Calculated properties

| Formula | Space group | System | Theory | ¹³C isotropic hyperfine parameter a_iso [MHz] | ¹³C anisotropic hyperfine parameter b (A∥ = a + 2b) [MHz] | Local spin population from Voronoi analysis [electrons] |
|---|---|---|---|---|---|---|
| 4H-SiC | P63mc | vanadium (V, which isn't a vacancy) on Si's site next to interstitial H, 4H polytype, charge -2, spin 1, on the quasi-cubic site of Si, about Cs symmetry, nucleus: C with 3 Si at 1.82 to 1.84 Å and 1 V at 2.07 Å, 2.07 Å from the atom with the most spin | DD-PBE0 on HSE06 geometries | -11.7 | 0.36 | 0.001 |
| C | Fd-3m | Pd on C's site, charge -1, spin 3/2, about Td symmetry, nucleus: C with 3 C at 1.49 Å and 1 Pd at 1.87 Å, 1.87 Å from the atom with the most spin, mean of 4 alike | DD-PBE0 on HSE06 geometries | 11.4 | 12.9 | 0.324 |